Calculated properties

Formula  Symmetry  System  Functional  Remark  Result
vacancy-ordered double perovskite Cl6Cs2Hf  -  Cl-site Se (Se_Cl), sublattice concentration 1/24  PBE  -  substitution energy 3.1 eV
NbW3S8  Cm  sheet, 1 layer  PBE+D3(BJ)  -  density of states within about 0.2 eV of the Fermi level 0.317 states/eV per atom
In2Si2O7  C2/m  neutral Si vacancy, 33-atom cell  r²SCAN+rVV10  doubtful  calculated widest gap near the Fermi level 1.167 eV
MoNbS2Se2  P-6m2  neutral Se-on-Mo antisite (Se_Mo), 24-site supercell  PBE  -  density of states within about 0.4 eV of the Fermi level 0.567 states/eV per atom
FeMnSSe  R3m  -  HSE06  -  magnetic moment 1.2 μB/atom
LiCo2O4  Imma  Na substituting for Li, 1 in 4  HSE06  -  net spin moment of the cell 0.000 μB; largest spin moment on one atom 2.985 μB
Ge2PdPt3Si2  Pm  Si-site Ga (Ga_Si) (8-fold site), sublattice concentration 1/8  PBE  doubtful: it includes the strain energy of another functional's geometry  substitution energy -0.2 eV
BaSi4Sr  P2/m  Si-site Ge (Ge_Si) (site 1 of 2), sublattice concentration 1/16  PBE  doubtful: it includes the strain energy of another functional's geometry  substitution energy -0.1 eV